hydroxylated (101) surface of α-cristobalite SiO2, 4.9 OH nm⁻², all single silanols, reaction Hf-O-H* + Zr(NMe2)4 → Hf-O-Zr(NMe2)3* + HNMe2 (next cycle's ligand exchange; following O-H* + HfCl4 → O-HfCl3* + HCl and then O-HfCl3* + H2O → O-HfCl2(OH)* + HCl and then O-HfCl2(OH)* + H2O → O-HfCl(OH)2* + HCl and then O-HfCl(OH)2* + H2O → O-Hf(OH)3* + HCl; the grafted Hf is bonded to one O and one OH of the surface), 1.63 nm² surface cell | r2SCAN+rVV10 | change in activation energy on including ZPE, with the adsorbed state as the initial state -0.06 eV | zero-point energy correction to the transition-state energy relative to the separated reactants 0.01 eV | ZPE(adsorbed state before reaction) − ZPE(separated reactants) 0.07 eV | ZPE(separated products) − ZPE(separated reactants) 0.09 eV
hydrogen-terminated germanium (110) with one Ge-H bond per top-layer atom, etch step (*Ge)(*GeH)2GeF + HF(g) + HF(g) → (*Ge)(*GeH)GeF2 + *GeH2 + HF(g) (HF breaking the Ge-Ge chain bond, with a second HF as the proton's relay), 1.36 nm² surface cell | r2SCAN+rVV10 | ΔE_ZPE, adsorbed reactant to TS -0.18 eV | ZPE correction to the transition-state energy relative to the separated reactants -0.02 eV | change in zero-point energy on co-adsorption of the two molecules before they react 0.16 eV | ΔE_ZPE (separated reactants → separated products) 0.01 eV
adsorbate-free Si(001)-(2×1) strained biaxially by +3.0% in the surface plane, reaction SiH2Cl2(g) → SiH2Cl* + Cl* (dissociative adsorption; the two halves go to facing atoms of two dimer rows) at whichever two nearby dimer atoms give the lowest path (bare Si and bare Si), 2.51 nm² surface cell | r2SCAN+rVV10 (remark: a bare dimer is flat rather than buckled in some state; on this stretched face a flat dimer may be lower; the surface has already gained unpaired spins) | change in activation energy on including ZPE, with the adsorbed state as the initial state 0.00 eV | ZPE(adsorbed state before reaction) − ZPE(separated reactants) 0.01 eV
clean Si(001)-(2×1) surface, reaction GeH4(g) → GeH3* + H* (dissociative adsorption) at neighbouring atoms of two dimers in one row (bare Ge and bare Ge), 2.36 nm² surface cell | r2SCAN+rVV10 | change in activation energy on including ZPE, with the adsorbed state as the initial state -0.05 eV | zero-point energy correction to the transition-state energy relative to the separated reactants -0.03 eV | ZPE(adsorbed state before reaction) − ZPE(separated reactants) 0.01 eV
β-Si3N4(10-10) with 4.5 × 10¹⁴ NH2/cm² and 4.5 × 10¹⁴ NH/cm², etch step (*N)3Si(NH2) + HF(g) → (*N)3SiF + NH3(g) (HF replacing NH2, with a neighbouring group of the surface as the proton's relay), 1.32 nm² surface cell | r2SCAN+rVV10 (remark: the saddle covers only part of the step) | ΔE_ZPE, adsorbed reactant to TS 0.07 eV | ZPE correction to the transition-state energy relative to the separated reactants 0.13 eV